Formula & Symmetry & System & Method & Remark & Result & lab value \\
\hline
WNbS3Se & P3m1 & - & PBE+D3(BJ) & - & ρ_calc 6.730 g/cm^3; ⟨d_NN⟩ 2.456 angstrom; lattice parameter a 3.250 angstrom; unit-cell parameter c 12.19 angstrom; mean distance d_avg of the 6 nearest atoms from the Nb site 2.506 angstrom & - \\
CdGeCO & R3m & lattice fixed to that of SnGeCO & GGA-PBEsol & - & ⟨d_NN⟩ 2.021 angstrom; mean distance d_avg of the 4 nearest atoms from the Cd site 2.198 angstrom & - \\
α-tungsten(VI) oxide & P4/nmm & +1.6% isotropic strain within the (001) plane & HSE06@PBE & - & calculated minimum direct energy gap 2.184 eV & unstrained WO3 (P21/c): smallest direct gap = 3.5 eV (direct optical gap, photoelectrochemical) \\
CePbIn2O6 & R32 & - & GGA-PBE & doubtful & effective mass of electrons 7.03 m0 & - \\
PtFeCo & I4mm & - & MACE-MPA-0 (machine-learned potential) & doubtful: it relaxed to a cell whose proportions differ from the given one's by over 8% & ΔE_f -0.09 eV/atom & - \\
AcH2 (actinium dihydride) & Fm-3m & -1.5% axial strain in the [111] direction & r²SCAN & - & volume per atom 17.1 Å³/atom & - \\
B2 CoFe & Pm-3m & - & r2SCAN+rVV10 & - & elastic stiffness constant C44 148.0 GPa; largest atomic spin magnetic moment 3.040 Bohr magnetons; ν (Hill average) 0.260; longitudinal sound velocity v_l (polycrystalline) 6.503 km/s; speed of sound (shear waves, polycrystal) 3.702 km/s; Debye temperature derived from elastic moduli 545.6 K & ordered moment = 3.05 μB (ordered CsCl type, for Fe, approximate) \\
La2O3 & P6/mmm & started as P321 & GGA-PBE & - & lowest zone-centre optic mode frequency (negative when imaginary) 61.72 cm-1; ⟨ε_∞⟩ 3.674 & La2O3 (P-3m1): electronic permittivity = 4 (refractive index squared) \\
PbSrTi2O6 & Fm-3m & lattice fixed to that of BaSrTi2O6 & GGA-PBEsol & - & lowest zone-centre optic mode frequency (negative when imaginary) -155.9 cm-1 & - \\
Ge8SSe7 & Pm & +1.2% isotropic strain within the (001) plane & rev-vdW-DF2 & - & calculated minimum direct energy gap 0.999 eV & - \\
TiGe2O6 & C2 & lattice fixed to that of TiSi2O6 & GGA-PBEsol & doubtful & calculated electronic band gap 4.14 eV & - \\
FeVO4 & F222 & on the lattice of FeNbO4 & GGA-PBE & - & ⟨d_NN⟩ 1.941 angstrom; mean distance d_avg of the 6 nearest atoms from the V site 1.939 angstrom & - \\
Sc2Se2Te & - & sheet & GGA-PBE & - & ⟨d_NN⟩ 2.751 angstrom; vertical distance between the top and bottom atoms 6.468 angstrom; lattice parameter a 3.946 angstrom; mean distance d_avg of the 6 nearest atoms from the Sc site 2.798 angstrom & - \\
Al3AsBi2 & P3m1 & lattice fixed to that of Al3AsSb2 & GGA-PBEsol & - & lowest zone-centre optic mode frequency (negative when imaginary) 27.06 cm-1 & - \\
In3GaP4 & I-43m & - & GGA-PBEsol & - & volume per atom 19.3 Å³/atom & - \\
Sn3Si5 & Pm & - & r²SCAN & doubtful: the gap is so narrow that the bands may be inverted & m_h* (harmonic average over directions) 0.125 m0 & - \\